Simulation summary

## SeTe$_{2}$Ti$_{3}$ [R32], lattice fixed to that of Zr$_{3}$Te$_{2}$Se
HISS results
lowest ω$_{opt}$(Γ) (< 0 if imaginary): -75.01 cm-1

## Ag$_{2}$AuSc [I4/mmm]
PET-OMat-S (machine-learned potential) results
lowest ω$_{opt}$(Γ) (< 0 if imaginary): 87.52 cm-1

## CoPd$_{5}$ [P$\bar{6}$2m], biaxially strained by +0.75% in the (10$\bar{1}$0) plane
PET-OMat-S (machine-learned potential) results
lowest ω$_{opt}$(Γ) (< 0 if imaginary): 88.63 cm-1

## Al$_{3}$As$_{2}$InP$_{2}$ [Amm2], [100] axis strained uniaxially by +3.6%
GGA-PBEsol results
lowest ω$_{opt}$(Γ) (< 0 if imaginary): 55.61 cm-1
direction-averaged lattice contribution to the thermal conductivity at room temperature: 22.38 W m-1 K-1
orientation-averaged phonon thermal conductivity at room temperature for isotopically pure material: 22.42 W m-1 K-1